TPSS predicts that a neutral Ca antisite on the Mg site (4-fold site) in CaMg2Al2N4 [Cm] (27-atom cell, chemical potentials of the pure elements) (remark: doubtful: it includes the strain energy of another functional's geometry) has an E_f of 1.02 eV.

hybrid DFT (HSE06) gives a neutral missing Ag atom in Ba2MgAg2 [P4/mbm] (30-atom cell, chemical potentials of the pure elements) (remark: doubtful: it includes the strain energy of another functional's geometry) an E_f of 0.42 eV.

DFT (r2SCAN) predicts that ordered In0.5Ga0.5F3 (11-20) [R-3] (10.3 Å slab) has a conduction band minimum below the vacuum level of 5.95 eV.

DFT (r2SCAN) gives a Ta-for-Hf substitution in Hf2InC MAX phase (x_Ta = 6.25%) a unit-cell parameter a of 3.302 Å, a cell length c of 14.72 Å, an avg. dopant–NN distance (3 neighbors) of 2.195 Å and a change in average atomic volume of -0.855 %.

PBEsol0 predicts that a Cd-for-Na substitution in tugtupite (Na4BeAlSi4O12Cl) (on 1 of 8 sublattice sites) has a calculated maximum bandgap in the neighbourhood of the Fermi energy of 3.474 eV, a calculated energy separation between the highest filled and lowest empty states of 2.037 eV, a net μ_spin per cell of 1 μB and a largest on-site spin moment of 0.332 μB.

DFT (PBEsol) predicts that a neutral missing O atom (site 4 of 14) in alpha-Y2Si2O7 (44-atom cell, chemical potentials of the pure elements) has an E_f of 5.81 eV.

DFT (r2SCAN) gives a neutral missing In atom in a sheet of InGeS3 (calculated in a cell of 30 atoms) an out-of-plane distance between the outermost atoms of 8.531 Å, a mean outward displacement of first-shell atoms from the defect site of -0.047 Å and a maximum host-atom displacement of 0.393 Å.

N12 gives La3ZnIn2 [P-3m1] (remark: doubtful: it includes the strain energy of another functional's geometry) a formation energy from the elements of -0.45 eV atom⁻¹.

r²SCAN+SOC gives a Ta-for-Ti substitution (next to 2 Al and 10 Ti) in Ti8Al [I4/mmm] (on 1 of 24 sublattice sites) (remark: doubtful: it includes the strain energy of another functional's geometry) a ΔE_sub of 0.13 eV.

DFT (PBEsol) gives a Ge-for-Co substitution in B2 CoFe [Pm-3m] (on 1 of 16 sublattice sites) a near-Fermi-level density of states (DOS, window half-width ≈ 0.4 eV) of 0.936 states/eV per atom, a spin polarization around the Fermi energy of -62.90 %, a net μ_spin per cell of 68 μB and a largest on-site spin moment of 2.693 μB.

DFT (r2SCAN) predicts that TiRhSi (100) [Pnma] (9.3 Å slab) has a mean nearest-neighbour distance of 2.430 Å, a film thickness (nucleus to nucleus) of 8.250 Å and a minimum atomic pair distance r_min of 2.285 Å.

MS1 gives an I-for-Te substitution (next to 1 As and 2 Sb) in SbAsTe3 [Pnma] (on 1 of 24 sublattice sites) (remark: doubtful: it includes the strain energy of another functional's geometry) a ΔE_sub of 0.20 eV.